Simulation summary

compound & case & method & remark & E_slab+ads − E_slab − E_ads,free [eV] \\
\hline
Si2Cl6 on clean GaN(10-10) & 1.01 intact molecules per nm² & rev-vdW-DF2//r2SCAN+rVV10 & not checked against measurements; partly dissociated, with a bond stretched by over 18%; at best metastable, as a reacted form is lower in r2SCAN+rVV10 & -2.14 \\